Al6S2SeTe3, 2D slab / HSEsol (remark: doubtful: it includes the strain energy of another functional's geometry) / ΔE_mix vs. isostructural 2D Al2TeSe and 2D Al2TeS -2.100 meV atom⁻¹